Computed values

When w-Al0.67Sc0.33N:Y with Y at 8.33% of cation sites ((0001) film at 0% biaxial strain, one quasi-random Al28Sc16Y4N48 cell, uniform polarization reversal through the layered hexagonal structure) is calculated with PBEsol (remark: the same calculation in r2SCAN+rVV10 missed its lab check; real films switch at far lower fields), the intrinsic Ec from the steepest slope of the path (forward) is 18.1 MV/cm and the intrinsic coercive field from the maximum slope of the switching path, backward is 18.2 MV/cm.
We ran r²SCAN+rVV10 on wurtzite GaN with Be on 18.8% of the cation sites and compensating vacancies on 6.25% of the N sites (stress-free, one quasi-random Ga39Be9N45 cell, uniform polarization reversal through the layered hexagonal structure) (remark: this method missed its lab check; real films switch at far lower fields) and found that its intrinsic Ec from the steepest slope of the path (forward) is 47.7 MV/cm and its intrinsic coercive field from the maximum slope of the switching path, backward is 43.2 MV/cm.
We ran r2SCAN on Y,Ta-codoped polar orthorhombic ZrO2 (Pca2₁) with 6.25% Y and 6.25% Ta on the cation sites ((001) film at +2% biaxial strain, one quasi-random Zr28Y2Ta2O64 cell, uniform polarization reversal with the polar and spacer layers swapping roles) (remark: the same calculation in r2SCAN+rVV10 missed its lab check; real films switch at far lower fields) and found that its intrinsic Ec from the steepest slope of the path (forward) is 22.3 MV/cm and its intrinsic coercive field from the maximum slope of the switching path, backward is 29.6 MV/cm.
When HfO2 in the polar orthorhombic Pca2_1 phase ((001) film at -2% biaxial strain, uniform polarization reversal through the tetragonal structure) is calculated with LDA (remark: the same calculation in r2SCAN+rVV10 missed its lab check; real films switch at far lower fields), the intrinsic Ec from the steepest slope of the path (forward) is 20.1 MV/cm and the intrinsic coercive field from the maximum slope of the switching path, backward is 20.0 MV/cm.
When w-Al0.75Sc0.25N:Gd with Gd at 12.5% of cation sites (stress-free, one quasi-random Al30Sc12Gd6N48 cell, uniform polarization reversal through the layered hexagonal structure) is calculated with LDA (remark: the same calculation in r2SCAN+rVV10 missed its lab check; real films switch at far lower fields), the intrinsic Ec from the steepest slope of the path (forward) is 12.4 MV/cm and the intrinsic coercive field from the maximum slope of the switching path, backward is 12.8 MV/cm.
When w-AlN:Lu with Lu at 16.7% of cation sites ((0001) film at -3% biaxial strain, one quasi-random Al40Lu8N48 cell, uniform polarization reversal through the layered hexagonal structure) is calculated with r²SCAN+rVV10 (remark: this method missed its lab check; real films switch at far lower fields), the intrinsic Ec from the steepest slope of the path (forward) is 48.6 MV/cm and the intrinsic coercive field from the maximum slope of the switching path, backward is 48.4 MV/cm.
When polar orthorhombic (Pca21) ZrO2 with Al on 3.12% of the cation sites, Y on 3.12% of the cation sites and compensating vacancies on 1.56% of the O sites (stress-free, one quasi-random Zr30AlYO63 cell, uniform polarization reversal with oxygen crossing the cation planes, through Pbcm) is calculated with r2SCAN (remark: the same calculation in r2SCAN+rVV10 missed its lab check; real films switch at far lower fields), the intrinsic Ec from the steepest slope of the path (forward) is 12.8 MV/cm and the intrinsic coercive field from the maximum slope of the switching path, backward is 12.6 MV/cm.
When Pca2₁ HfO2 with 3.12% Ce on the cation sites (stress-free, one quasi-random Hf31CeO64 cell, uniform polarization reversal through the tetragonal structure) is calculated with LDA (remark: the same calculation in r2SCAN+rVV10 missed its lab check; real films switch at far lower fields), the intrinsic Ec from the steepest slope of the path (forward) is 17.9 MV/cm and the intrinsic coercive field from the maximum slope of the switching path, backward is 17.9 MV/cm.